Simulation summary

When hexagonal gallium mononitride (P6₃mc, no. 186) (B4 structure, tensile axis ∥ [21̄1̄3], uniaxial stress state) is calculated with DFT (PBEsol) (remark: the same calculation in r2SCAN missed its lab check), the theoretical tensile strength, taken at the first true-stress peak is 35.9 GPa.
We ran DFT (r2SCAN) on interstitial P at the Σ9 (114)[1-10] symmetric tilt grain boundary in bcc W (one P atom per 0.21 nm² of boundary, pulled along its normal at 0 K with the lateral lattice held, 34-site bicrystal 4.5 Å across at its narrowest with boundaries 13 Å apart) (remark: not checked against measurements; usually a few % past an instability) and found that its highest normal stress reached in ideal tensile deformation is 28.9 GPa.
When a perfect crystal of CsCl-type NiAl (pulled normal to (111) at 0 K with the lateral lattice held and no shear, in its smallest cell, which allows no slip) is calculated with DFT (r2SCAN) (remark: not checked against measurements), the highest normal stress reached in ideal tensile deformation is 29.9 GPa.
We ran DFT (r2SCAN) on a periodically ordered alloy containing 1 Mg_Al per 8 Al lattice sites in aluminium nitride (P6₃mc, no. 186) (WZ structure, P3m1 Al₇MgN₈ cell, charge state q = 0, tension ∥ [0001], other σij = 0) (remark: not checked against measurements; earlier instabilities weren't tested) and found that its theoretical tensile strength, taken at the first true-stress peak is 38.4 GPa, its engineering tensile strain at peak stress is 15 % and its relative change in theoretical tensile strength σth vs. the pure host is -10.2 %.
When hexagonal carborundum (P6₃mc, no. 186) (4H phase, stretched in the [101̄1] direction, transverse and shear stresses relaxed) is calculated with HSE06 on r2SCAN geometries (remark: the same calculation in r2SCAN missed its lab check), the ideal tensile strength (ITS) estimate at the critical strain from r2SCAN is 56.2 GPa.
When a periodically ordered alloy containing 1 Ge_Si per 2 Si lattice sites in elemental silicon (Fd3̄m, no. 227) (SiGe (F4̄3m), uncharged cell, stretched in the [111] direction with all other strains free to relax) is calculated with DFT (r2SCAN) (remark: not checked against measurements; earlier instabilities weren't tested), the theoretical tensile strength, taken at the first true-stress peak is 17.9 GPa, the engineering tensile strain at peak stress is 17.5 % and the relative change in theoretical tensile strength σth vs. the pure host is -16.1 %.
When LiTaO3 (R3c) (LiNbO3-type structure, in tension along [2-1-13], other stresses relaxed) is calculated with RPBE (remark: the same calculation in r2SCAN missed its lab check), the theoretical tensile strength, taken at the first true-stress peak is 7.12 GPa.
We ran HSE06 on r2SCAN geometries on cubic carbon (Fd3̄m, no. 227) (tensile axis ∥ [110], all other σij = 0) (remark: the same calculation in r2SCAN missed its lab check; in r2SCAN an instability sets in before the peak) and found that its ideal tensile strength (ITS) estimate at the critical strain from r2SCAN is 133.5 GPa.